First-principles data

At the DFT (r2SCAN) level, Zr3Al [I4/mmm] shows a plasma frequency of 3.86 eV, a rms Fermi velocity of 3.54 ×10⁵ m/s, a resistivity times mean free path of 12.8 ×10⁻¹⁶ Ω m², a lowest plasma frequency of 2.79 eV, a highest plasma frequency of 4.29 eV and a resistivity times mean free path along best axis of 10.3 ×10⁻¹⁶ Ω m².
According to DFT (r2SCAN), rhombohedral CuNi3S8 [R-3] has a plasma frequency of 2.41 eV, a rms Fermi velocity of 4.38 ×10⁵ m/s, a resistivity times mean free path of 37.6 ×10⁻¹⁶ Ω m², a lowest plasma frequency of 2.38 eV, a highest plasma frequency of 2.42 eV and a resistivity times mean free path along best axis of 36.9 ×10⁻¹⁶ Ω m².